Calculated properties

Formula, Symmetry, Method, Result
YbBrCl2, No. 12, r²SCAN+rVV10, "electrons per atom (filled shells, Yb 5d) 1.8; electrons per atom (filled shells, Yb 4f) 13.1; band centre from the valence band top (filled shells, Yb 4f) -1.57 eV; electrons per atom (filled shells, Br 4p) 5.3; band centre from the valence band top (filled shells, Br 4p) -1.00 eV; electrons per atom (filled shells, Cl 3p) 5.4"
Na5Ti2S6, C2/c, r²SCAN, energy above hull 34 meV/atom; cohesive energy 3.97 eV/atom; density 2.12 g/cm³